Simulation summary

| Compound | Symmetry | Functional | Remark | Enthalpy of mixing ΔH_mix from the R3 end members Nb3WO6 and Ta3WO6 [meV atom⁻¹] |
|---|---|---|---|---|
| Ta2NbWO6 | No. 146 | LDA | doubtful: it includes the strain energy of another functional's geometry | -6.131 |